Computed values

a mean-field microkinetic model on optB88-vdW//rev-vdW-DF2 (worse than guessing on published processes) run on thermal ALD of Ir on Ir(211) from Ir(hfac)(CO)2, then SiH4, doses: 10 Pa for 2 s then 100 Pa for 10 s, with 5 s purges, hfac: hexafluoroacetylacetonate (remark: this model missed its lab check; every site acts as a step edge in the model; the precursor already loosens a ligand as it lands; the model has no sink for the precursor's carbon, so any that stays limits growth; no growth of Ir, with solid SiC favoured; that may be false, as this functional puts deposition too far uphill) finished: net Ir growth per cycle (100 °C) = 0.00 atoms/nm², net Ir growth per cycle (400 °C) = 0.00 atoms/nm²